{"formula": "Co6Al5Ge", "sg": "Cmmm", "case": "(010) surface, 6.0 Å film", "xc": "HSE06", "remark": "doubtful", "work function [eV]": 4.41}
{"formula": "(11-20) Sc4InC2S surface", "sg": "#187", "case": "slab thickness = 6.7 Å", "xc": "PBEsol", "density of states within about 0.2 eV of the Fermi level [states/eV per atom]": 0.301}
{"formula": "(110) MgScZr2 surface", "sg": "#99", "case": "slab thickness = 4.5 Å", "xc": "HSE06", "density of states within about 0.2 eV of the Fermi level [states/eV per atom]": 0.890}
{"formula": "(11-20) SrZrPI surface", "sg": "#160", "case": "slab thickness = 4.0 Å", "xc": "HSE06", "ionization energy [eV]": 2.78}